| compound | symmetry | system | method | remark | result |
|---|---|---|---|---|---|
| C7H6IN3O4S2 | P1, no. 1 | - | rVV10 | doubtful | directionally averaged hole effective mass (harmonic mean) 3.977 mₑ |
| CuSnO2 | C2/m, no. 12 | - | HISS | - | maximum local spin moment 0.741 μ_B |
| Co4Pt3 | Imm2 | - | GAM | - | total magnetic moment per atom 1.25 μ_B/atom |
| Ge4S2SeTe | R3m, no. 160 | - | PET-OMat-S (machine-learned potential) | - | minimum optical phonon frequency ω_min at the Γ point (imaginary modes negative) 41.78 cm-1 |
| cubic germanium monotelluride | Fm-3m, no. 225 | - | HSEsol | - | calculated direct band gap 0.370 eV |
| SnGa4O7 | Pc | - | r2SCAN | doubtful | directionally averaged hole effective mass (harmonic mean) 2.194 mₑ |
| SrMg2Zn2 | I4/mmm, no. 139 | - | HISS | - | cell volume per atom 24.8 Å³/atom |
| Ti3Sn | Pm-3m, no. 221 | +2.4% biaxial (110) strain at constant perpendicular cell length | HSE06 | - | mean density of states in a window of roughly ±0.2 eV centred on E_F 0.871 states/eV per atom; ⟨v_F⟩ 2.268 10⁵ m/s; total energy per atom referenced to zero strain 18.73 meV/atom; average in-plane stress (tensile positive) 6.523 GPa |
| Mn3Pd11 | C2/m | - | PBEsol | - | cell volume per atom 14.4 Å³/atom |
| Fe4ZnGaN2 | P-6m2, no. 187 | - | r2SCAN | - | ρ_calc 7.477 g/cm³; nearest-neighbor distance averaged over all atoms 2.104 Å; lattice parameter a 2.797 Å; cell length c 12.67 Å; average distance from the Fe site to its 3 nearest neighbors 1.953 Å |
| Cd3Be2STe4 | Cm, no. 8 | - | HSE12s | - | calculated band gap 2.05 eV |
| UAgSn | P6_3/mmc, no. 194 | - | PBEsol | - | minimum optical phonon frequency ω_min at the Γ point (imaginary modes negative) -37.19 cm-1 |